With PET-MAD-S 1.6 (machine-learned potential), we obtain for Al3GaN4 in Pm a θ_D from the mean sound velocity of 827.3 K. With SevenNet-0 (machine-learned potential), we obtain for Sr5P3O12 in P-1 a θ_D from the mean sound velocity of 334.1 K. Calculations on HfZrGeSiO8 in I-4 with MACE-MPA-0 (machine-learned potential) yield a θ_D from the mean sound velocity of 563.8 K. Calculations on HfPtBi in I4mm with DFT-PBE yield a θ_D from the mean sound velocity of 172.8 K. Calculations on In4P2AsSb in Pmm2 with PET-MAD-S 1.6+D3(BJ) (machine-learned potential) yield a θ_D from the mean sound velocity of 240.5 K. Calculations on Mo2Si3C5 in Imm2 with PET-MAD-S 1.6 (machine-learned potential) yield a θ_D from the mean sound velocity of 599.5 K. Calculations on Fe3W in Fm-3m with DFT-PBEsol yield a θ_D from the mean sound velocity of 372.2 K. Calculations on BaSrHfTiO6 in Pmm2 with r2SCAN+D3(BJ) yield a θ_D from the mean sound velocity of 533.4 K. With PET-OMAD-S (machine-learned potential), we obtain for L12 Pd3Pt in Pm-3m a θ_D from the mean sound velocity of 257.0 K. With MACE-MPA-0+D3(BJ) (machine-learned potential), we obtain for SiGeC2 in P-4m2 a θ_D from the mean sound velocity of 786.0 K. With MACE-MPA-0 (machine-learned potential), we obtain for BaSrZr2O6 in Amm2 a θ_D from the mean sound velocity of 497.1 K. With MACE-MPA-0 (machine-learned potential), we obtain for HfTiSiGeO8 in I-4m2 a θ_D from the mean sound velocity of 526.8 K.